[DFT (PBE)] (001)-oriented eta-AuSn4 surface [Ccce], d_slab = 6.6 Å: average distance from each atom to its closest neighbor = 2.743 Å, slab thickness between the outermost nuclei = 4.792 Å, minimum distance between any two atoms = 2.727 Å
[DFT (r2SCAN)] cubic Laves phase W2Zr, tungsten-site vanadium, 1 out of 16: substitutional energy = 0.11 eV
[DFT (PBE)] Al3As2Sb [P3m1], (11-20) surface, 6.2 Å film (remark: doubtful: it includes the strain energy of another functional's geometry): E_surf = 0.66 J/m^2
[PET-OMAD-S (machine-learned potential)] AsPSnZn [R3m]: elastic stiffness coefficient c44 = 26.87 GPa
[DFT (PBE)] lithium chloride, (10-10) film, thickness ≈ 14 Å: CBM depth below vacuum = 1.70 eV
[revPBE+D3(BJ)] (11-20)-oriented ordered In0.5Al0.5N surface [P3m1], d_slab = 5.0 Å: computed minimum direct band gap = 0.737 eV; vs experiment: In0.5Al0.5N (alloy, wurtzite, P63mc): optical gap = 2.56 eV (film, sputtered on sapphire, degenerate n-type 10^20-10^21 cm-3, Burstein-Moss shifted)
[DFT (PBEsol)] ScGe2NbO8 [I-4m2]: direction-averaged hole mass m_h (harmonic mean) = 2.644 m_0, arithmetic mean of the Voigt and Reuss shear moduli = 85.19 GPa, Hill-averaged Young's modulus = 224.7 GPa, elastic stiffness coefficient c11 = 349.8 GPa, elastic stiffness coefficient c12 = 88.39 GPa, elastic stiffness coefficient c13 = 141.2 GPa
[DFT (PBE)] calcium zirconium titanium oxide (Ca2ZrTiO6) [I4/m] (remark: doubtful): m_e* = 1.03 m_0
[AM05] rock-salt TiN [Fm-3m], neutral N interstitial, 32-atom cell: density of electronic states g(E) within roughly 0.4 eV on either side of the Fermi level = 0.386 states/eV per atom
[PW91] (010)-oriented ordered PbS0.6Se0.4 surface [Immm], d_slab = 9.2 Å: valence band maximum below the vacuum level = 4.52 eV
[optB88-vdW] CsCoCl3 [P63/mmc] (remark: doubtful: it includes the strain energy of another functional's geometry): formation energy = -1.44 eV atom⁻¹
[PET-OMat-S (machine-learned potential)] ordered Ta1.5Nb1.5Sn [Pmm2]: compression modulus = 159 GPa
[rVV10] rhenium silver chloride (ReAg2Cl6) [R-3] (remark: not the ground state): highest spin magnetic moment among all atomic sites = 1.742 μ_B
[PET-OMat-S (machine-learned potential)] graphite (C) [P63/mmc], P substituting for C (site 1 of 2), 1 in 36 (remark: doubtful: it includes the strain energy of another functional's geometry): substitutional energy = 3.10 eV
[DFT (r2SCAN)] LaCu2Si2 [I4/mmm]: unit-cell edge length a = 4.153 Å, lattice parameter c = 9.875 Å; vs experiment: a = 4.152, c = 9.932 Å (ThCr2Si2 type, powder, 300 K, X-ray diffraction)
[DFT (PBEsol)] FeCo2 [P-3m1], (0001) surface, 18.2 Å film: computed bandgap energy = 0.00 eV
[DFT (PBEsol)] BiSb2ScTe6, neutral tellurium vacancy (site 4 of 6) in a sheet, 20-atom supercell: vertical distance between the top and bottom atoms = 7.229 Å, mean radial shift ⟨Δr⟩ of the defect's first neighbours (negative if inward) = -0.129 Å, max. displacement of host atoms = 0.302 Å
[DFT (PBE)] (101)-oriented intermetallic Nb2WMo2 surface [I4/mmm], d_slab = 6.3 Å: average distance from each atom to its closest neighbor = 2.596 Å, slab thickness between the outermost nuclei = 5.245 Å, minimum distance between any two atoms = 2.544 Å
[DFT (PBE)] (100)-oriented ordered Ge0.2Si0.8 surface [C2/m], film thickness: 5.6 Å, termination: H: CBM depth below vacuum = 3.30 eV
[DFT (PBE)] YSc2In2N5 [R3m], neutral N vacancy (next to 6 Sc), 30-atom cell, from the pure elements: ΔE_f = 3.36 eV
[DFT (PBEsol)] ordered Cd0.5Hg0.5Te [Pmn21]: volume per atom = 34.6 Å3/atom
[RPBE] C2HfSi [R3m], neutral hafnium vacancy, 28-atom supercell: net μ_spin per cell = 2 μ_B, highest spin magnetic moment among all atomic sites = 0.605 μ_B
[DFT (PBE)] gallium indium oxide (GaInO3) [R3c], indium-site lead, 12.5% Pb doping: highest spin magnetic moment among all atomic sites = 0.139 μ_B
[PBE+D3(BJ)] wurtzite indium monophosphide [P63mc], indium-site cadmium, 1 out of 18 (remark: doubtful: it includes the strain energy of another functional's geometry): substitutional energy = 0.93 eV
[vdW-DF-cx] Sb2SeSTe [P2/m], Al substituting for Sb (next to 2 S, 1 Se and 3 Te), 1 in 16 (remark: doubtful: it includes the strain energy of another functional's geometry): substitutional energy = -1.19 eV
[HSE06@PBE] Sb2Se2Te [R3m], sheet, 3-layer slab: computed minimum direct band gap = 0.297 eV
[DFT (PBE)] MgHfO3 [R3c]: formation energy = -3.22 eV atom⁻¹
[DFT (PBEsol)] titanium disilicide, (001) film, ≈9 Å thick, Ti → Hf substitution at the outermost Ti sites: density of electronic states g(E) within roughly 0.2 eV on either side of the Fermi level = 0.606 states/eV per atom
[DFT (PBE)] Al2Ga2S3Se3 [P1], sulfur-site chlorine (next to 2 Al and 1 Ga), 16.7% Cl doping: unit-cell edge length a = 7.005 Å, lattice constant b = 6.852 Å, lattice parameter c = 7.295 Å, average distance from the impurity site to the 3 nearest atoms = 2.716 Å, volumetric strain based on volume per atom = 4.865 %
[MACE-MPA-0 (machine-learned potential)] intermetallic Cu3Sn [Pmmn]: formation energy = 0.00 eV atom⁻¹; vs experiment: formation enthalpy = -32.8 kJ/mol (orthorhombic Cu3Ti type)
[PBE+D3(BJ)] WVS4 [P-6m2], As substituting for S (next to 3 V), 1 in 16: unit-cell edge length a = 3.151 Å, lattice parameter c = 11.85 Å, average distance from the impurity site to the 3 nearest atoms = 2.503 Å, volumetric strain based on volume per atom = 0.164 %
[DFT (PBEsol)] HgZnSeTe [P3m1], (11-20) surface, 4.3 Å film: computed minimum direct band gap = 2.087 eV